[LDA] CdHg₃Se₂Te₂ (Cmm2): lowest zone-center optical phonon frequency (negative if imaginary) = 20.45 cm-1
[LDA] AsCuSeSn (R3m): lowest zone-center optical phonon frequency (negative if imaginary) = 44.14 cm-1
[HSE06] BiCaSe₃ (C2/m): lowest zone-center optical phonon frequency (negative if imaginary) = -29.11 cm-1
[PBEsol] TaW2Cr (Imm2): lowest zone-center optical phonon frequency (negative if imaginary) = 154.0 cm-1
[r²SCAN] Cs2AuGaH6 (Cm): lowest zone-center optical phonon frequency (negative if imaginary) = 34.66 cm-1
[SevenNet-0 (machine-learned potential)] Pd9Al2Cd (P-3m1): lowest zone-center optical phonon frequency (negative if imaginary) = 15.41 cm-1
[vdW-DF] NiTa (P4/nmm): lowest zone-center optical phonon frequency (negative if imaginary) = 132.6 cm-1
[SevenNet-0 (machine-learned potential)] Ca2Ag2Al (Immm): lowest zone-center optical phonon frequency (negative if imaginary) = 68.68 cm-1
[MACE-MPA-0 (machine-learned potential)] Ir₂MgSn₂ (P3̄m1): lowest zone-center optical phonon frequency (negative if imaginary) = 72.48 cm-1
[SevenNet-0 (machine-learned potential)] ordered In₀.₂₅Ga₀.₇₅N (R3m), applied [11̄00]–[112̄0] shear of +0.75%: lowest zone-center optical phonon frequency (negative if imaginary) = 76.59 cm-1
[PBEsol] La5Te (P4/mmm): lowest zone-center optical phonon frequency (negative if imaginary) = 38.11 cm-1
[PBEsol] AlGaLa (P6̄m2): lowest zone-center optical phonon frequency (negative if imaginary) = 79.14 cm-1, basal-plane ρe-ph at 300 K = 34.82 uOhm cm, ρph(300 K) along c = 80.06 uOhm cm, electron-phonon coupling constant λ = 0.497, mean free path of electrons at 300 K = 4.464 nm
[PBEsol] AuGa (P6₃/mmc), using the AuSn cell parameters: lowest zone-center optical phonon frequency (negative if imaginary) = -32.07 cm-1
[rVV10] AsF₆NS₂ (C2/m), external pressure of 1.5 GPa: lowest zone-center optical phonon frequency (negative if imaginary) = 63.20 cm-1
[MACE-MPA-0 (machine-learned potential)] LaZnAsN (R3m) (remark: doubtful: it relaxed to a cell whose proportions differ from the given one's by over 8%): lowest zone-center optical phonon frequency (negative if imaginary) = 59.37 cm-1
[PBEsol] IPbTeTl (R3m): lowest zone-center optical phonon frequency (negative if imaginary) = 43.95 cm-1